| Compound | Symmetry | System | Theory | Remark | Result |
|---|---|---|---|---|---|
| amorphous Al2O3 with 7.2 OH per 100 Å² of surface | - | MoO2Cl2 adsorbed on a full inhibitor layer of dichlorodimethylsilane (bound by SiMe2Cl2 + H* → SiC2H6Cl* + HCl; 3.6 per nm²), less one molecule per cell,, lateral cell area: 1.11 nm² | transition-state theory on ωB97M-V//r²SCAN+rVV10 | not checked against measurements; one patch of a glass that a learned potential made; the slab has a lower form; with estimated vibrations | activation energy for molecular desorption from the Arrhenius equation at 400 °C 0.54 eV; log10 of the first-order rate constant for molecular desorption in s⁻¹ at 250 °C 11.2; log10 of the first-order rate constant for molecular desorption in s⁻¹ at 400 °C 12.4; log10 of the first-order rate constant for molecular desorption in s⁻¹ at 550 °C 13.1 |
| ZrO2:Ca (Pca2₁, 3.12% cation-site substitution, 1.56% of O sites vacant for charge balance) | - | (001) epitaxial film, 0% biaxial strain, alloy modeled by one Zr31CaO63 SQS | r²SCAN+rVV10 | - | effective CN of Ca 6.0; average bond length of Ca 2.300 angstrom; effective CN of Zr 6.7; average bond length of Zr 2.143 angstrom; effective CN of O 3.4; average bond length of O 2.144 angstrom |
| freestanding (111)-oriented HfO2 thin film 5 cation layers thick, cut from the ferroelectric orthorhombic Pca2_1 phase | - | bulk P along [001], NH3 surface density of 1 per 45 Å² on each of the two faces | one-shot HSE06 on r²SCAN+rVV10 orbitals and geometries | not checked against measurements | energy of the parent bulk crystal relative to the bulk monoclinic (P21/c) phase 71.9 meV per cation |
| cubic yttrium(III) oxide | Ia-3 | N_O–V_O center, charge +1, atom: O with 4 Y at 2.23 to 2.40 Å, 2.8 Å from the defect | r²SCAN | - | ground-state q_Bader(O) -1.48 e; Δq_Bader(O) relative to the pristine bulk -0.01 e |
| the gas-phase dissociative ionization e⁻ + SnHF → SnH⁺ + F + 2 e⁻ | - | - | CCSD(T)//ωB97X-D3(BJ) | not checked against measurements | thermodynamic threshold energy at 0 K 12.25 eV |
| Al3Os2 | I4/mmm | Os_i, lowest-energy non-dumbbell interstitial found, in an open site | r²SCAN + dilute-defect thermodynamics with r²SCAN vibrations | not checked against measurements; uses lower magnetic states in which it wasn't relaxed | log₁₀ of the thermal-equilibrium defect concentration per lattice site at 400 °C at exact stoichiometry -52.5; log10 ceq (per lattice site) at 400 °C, Al-rich by 0.2 at.% -57.4; log10 ceq (per lattice site) at 400 °C, Os-rich by 0.2 at.% -47.6 |
| complexation reaction [Co(H2O)6]³⁺ + C2O4²⁻ = [Co(C2O4)(H2O)4]⁺ + 2 H2O in water | - | ligand, in any protonation state: oxalate | PBE0-D3(BJ)/SMD//B3LYP-D4 with no outer waters | the same calculation in ωB97M-V/SMD missed its lab check; the method's mean absolute error on like measurements is 8.8 log units | common logarithm of the equilibrium binding constant at 25 °C 30.6 |
| bare W(110) | - | HfI4 adsorbed on a full inhibitor layer of trimethoxy(propyl)silane (bound by Si(nPr)(OMe)3 → SiC5H13O2* + CH2O* + ½ H2; 2.0 per nm²), less one molecule per cell,, 1.48 nm² cell | transition-state theory on rev-vdW-DF2//r²SCAN+rVV10 | not checked against measurements; its electronic state is in doubt; the reference layer relaxed to a lower form; with estimated vibrations | activation energy for molecular desorption from the Arrhenius equation at 250 °C 4.02 eV; log10 of the first-order rate constant for molecular desorption in s⁻¹ at 150 °C -29.1; log10 of the first-order rate constant for molecular desorption in s⁻¹ at 250 °C -20.0; log10 of the first-order rate constant for molecular desorption in s⁻¹ at 350 °C -13.7 |
| H-elimination step cyclo[CCHCH(O)CHCHCH]* → cyclo[CCCH(O)CHCHCH]* + H* on an Mo(110) slab | - | - | rev-vdW-DF2 | - | transition-state C–H bond length for the bond being broken 1.49 angstrom; imaginary frequency of the transition state (magnitude, rigid slab) 1006 cm^-1; net atomic Bader charges summed over the adsorbate in the transition state -2.03 e; change in forward activation energy on including zero-point energy -0.14 eV |
| a 2-atom Ru cluster on a free monolayer of MoS2, with one top S in 16 missing | - | lowest form found, unreacted with the surface | rev-vdW-DF2 | the same calculation in r2SCAN+rVV10 missed its lab check | per-atom energy with the bulk metal as zero 2.38 eV; cluster binding energy per atom with respect to atoms in vacuum (> 0 if bound) 4.78 eV |
| amorphous InGaZnO_x (In/Ga/Zn molar ratio 2/1/1) | - | In atom (bonded to 5 O; to 6 O without the defect; 2.07 Å from the defect) at an O vacancy (charge 0; the missing O was bonded to 1 In, 1 Ga and 1 Zn; nearest metals Zn at 1.5 Å, Ga at 1.7 Å, In at 2.1 Å, Ga at 2.9 Å and Zn at 3.5 Å) | HSE06 on r²SCAN geometries | such values missed their lab check, which had only other elements; a learned potential made the glass; the sign means little, as η is near 1 | ¹¹⁵In NMR quadrupolar coupling parameter C_Q -207 MHz |
| underdense amorphous InGaZnO4 of density 5.24 g/cm³ | - | 12 O atoms (those within 4 Å of the defect) at an O vacancy (charge 0; the missing O was bonded to 1 In, 1 Ga and 1 Zn; nearest metals In at 1.4 Å, Ga at 1.4 Å, Zn at 2.6 Å, Zn at 3.4 Å and Zn at 3.5 Å) | r²SCAN | not checked against measurements; a learned potential made the glass | average initial-state O 1s core-level binding energy shift relative to the same atoms in the defect-free structure 0.12 eV |
| bare Cu(111) surface | - | reaction [C6H5S]* + HfCl4 → Cl* + [C6H5S]HfCl3 at a full inhibitor layer of benzenethiol (bound by PhSH → C6H5S* + ½ H2; 5.4 per nm²), lateral cell area: 1.48 nm² | rev-vdW-DF2//r²SCAN+rVV10 | not checked against measurements | E(adsorbed products) − E(separated reactants) 0.36 eV; energy of the separated products relative to the separated reactants 0.86 eV |
| formation of the CF3⁺/CF3CHF⁻ ion pair in electron collisions with free CF3CHFCF3 molecules | - | parent molecule: 1,1,1,2,3,3,3-heptafluoropropane | PBE0-D3(BJ)//ωB97X-D3(BJ) | not checked against measurements | thermodynamic threshold energy at 0 K 11.52 eV |
| surface reaction TiNBr3(ads) + H(ads) → TiNBr2(ads) + HBr(ads) on N/Ti-terminated TiN(100) | - | - | RPBE//rev-vdW-DF2 | freeing the products takes more than this barrier; only an estimate, as no saddle converged; a reactant or product has no intact minimum | barrier height from the separately adsorbed reactants 1.28 eV |
| Ta(CH3)2Cl* → Ta(CH3)Cl* + CH3* on Si-terminated TaSi2(10-12) | - | - | harmonic transition-state theory on optB88-vdW//rev-vdW-DF2 | the same calculation in rev-vdW-DF2 missed its lab check on barriers; the surface itself rearranges | base-10 logarithm of the forward reaction rate constant in s⁻¹ at 200 °C 6.8; base-10 logarithm of the forward reaction rate constant in s⁻¹ at 300 °C 7.9; base-10 logarithm of the forward reaction rate constant in s⁻¹ at 400 °C 8.6 |
| excess K atom in non-crystalline ZrSiO4 | - | charge: +1, configurational average over supercells | RPA on r²SCAN's orbitals | not checked against measurements; a learned potential made the glass; from 1 of 2 cells | correction to the r2SCAN barrier for migrating 10 Å from the lowest-energy site -0.05 eV |
| bare Ru(0001) surface | - | phenylphosphonic acid adsorbed, 1.01 nm² slab cell, gas phase at 10 Pa | transition-state theory on r²SCAN+rVV10 | - | base-10 logarithm of the equilibrium fractional coverage of the intact adsorbate at 250 °C, without reactions 0.0 |
| amorphous InGaZnO_x (In/Ga/Zn molar ratio 2/1/2) | - | O atom (bonded to 2 In, 1 Ga and 1 Zn; 3.32 Å from the defect) at an O vacancy (charge +2; the missing O was bonded to 1 In and 2 Ga; nearest metals Ga at 2.6 Å, In at 2.7 Å, Ga at 2.8 Å, Zn at 3.3 Å and Ga at 3.3 Å) | r²SCAN | not checked against measurements; a learned potential made the glass; without the cell's charged background, about 0.2 eV higher per unit of positive charge; with the core hole its sign may differ | O 1s XPS binding energy shift (initial-state approximation) referenced to the mean of all O sites in the defect-free film 0.37 eV; O 1s BE shift (initial state only, same atom, defective minus pristine) -0.03 eV |
| clean (110)-oriented RuAl surface | - | surface Ru atom (bonded to 6 Al and 4 Ru, and to O and C of the adsorbate; 0.1 Å above the adsorbate-free surface's top heavy atom; one of 2 alike) beside reacted tricarbonyl(2,3-dimethylbutadiene)ruthenium (split into C8H10O2Ru (on Al and Ru) and CO (on Ru)), adsorption density 1.00 nm⁻² | r²SCAN+rVV10 | other products may be lower | min. Ru-Al bond distance 2.52 angstrom; longest Ru–Al bond 2.64 angstrom; minimum bond distance r_min(Ru–Ru) 2.93 angstrom; longest Ru-Ru bond distance 3.04 angstrom; substrate–adsorbate bond distance d(Ru–O) 2.20 angstrom; substrate–adsorbate bond distance d(Ru–C) 2.31 angstrom |
| the reaction CF3* → CF2* + F* on Ir(111) | - | - | harmonic transition-state theory on RPBE//rev-vdW-DF2 | - | base-10 logarithm of the forward reaction rate constant in s⁻¹ at 200 °C 8.2; base-10 logarithm of the forward reaction rate constant in s⁻¹ at 300 °C 8.9; base-10 logarithm of the forward reaction rate constant in s⁻¹ at 400 °C 9.4; log10 kb (s⁻¹ per site, unit coverages) at 300 °C 10.7 |
| methylated amorphous SiO2 (a model of SiOCH), with 2.8 Si-CH3 and 1.4 OH per nm² | - | reaction CHO2* + H2 → HCOOH + H* at a full inhibitor layer of HCOOH (bound by HCOOH + OH* → CHO2* + H2O; 1.4 per nm²), 1.45 nm² cell | optB88-vdW//r²SCAN+rVV10 | r2SCAN+rVV10 missed its lab check on layers' densities and losses; one patch of a glass that a learned potential made; the slab may have a lower form | Ea from the adsorbed state 1.89 eV; transition-state energy relative to the separated reactants 1.76 eV; E(adsorbed products) − E(separated reactants) 0.67 eV; energy of the separated products relative to the separated reactants 1.02 eV; reaction energy for desorption of the gaseous product 0.36 eV |
| wurtzite ZnO | P63mc | N on O's site next to N on O's site, charge +1, spin 1/2, about C1 symmetry, nucleus: O with 4 Zn at 1.92 to 1.98 Å, 3.82 Å from the atom with the most spin | PBEsol on HSE06 geometries | this charge is never the stable one | a_iso(¹⁷O) -24.4 MHz; ¹⁷O dipolar hyperfine coupling T (A∥ = a_iso + 2T) -2.55 MHz; spin density integrated over the atom's Voronoi cell 0.020 electrons |
| titanium trialuminide | I4/mmm | Cu_Al, D0_22-ordered, aluminum site at Wyckoff 2b | LAK + defect scattering theory | not checked against measurements | Δρ0,avg/c in the dilute limit 8.15 μΩ cm per at.% |